Calculated properties

Formula	Functional	Remark	Thermochemical threshold at 0 K [eV]
gas-phase H2O⁺ formation via e⁻ + BCl3(OH2) → BCl3 + H2O⁺ + 2e⁻	ωB97M-V//ωB97X-D3(BJ)	not checked against measurements	12.71
dissociative ionization of gaseous SiCl2(NCO) into SiCl(NCO) + Cl⁺ + 2 e⁻ by electron impact	r2SCAN-D4//ωB97X-D3(BJ)	not checked against measurements	16.20
gas-phase dissociative electron attachment e⁻ + GeMe2(iPr) → GeMe(iPr)⁻ + CH3	PBE0-D3(BJ)//ωB97X-D3(BJ)	not checked against measurements	1.45
dissociative electron attachment to gas-phase W(CO)2(NO) forming NO⁻ and W(CO)2	B2GP-PLYP-D3(BJ)//ωB97X-D3(BJ)	not checked against measurements; spin-contaminated	3.42
gas-phase ion-pair formation e⁻ + PtMe → Pt⁻ + CH3⁺ + e⁻	r2SCAN-D4//ωB97X-D3(BJ)	not checked against measurements	11.04
H-loss channel forming HfF⁻ in DEA to gaseous HfHF	PBE0-D3(BJ)//ωB97X-D3(BJ)	not checked against measurements	2.44
dissociative electron attachment to gas-phase TaO(OH) forming OH⁻ and TaO	PBE0-D3(BJ)//ωB97X-D3(BJ)	not checked against measurements	3.47
gas-phase dissociative electron attachment e⁻ + AlH(tBu) → Al(tBu) + H⁻	ωB97M-V//ωB97X-D3(BJ)	not checked against measurements	1.12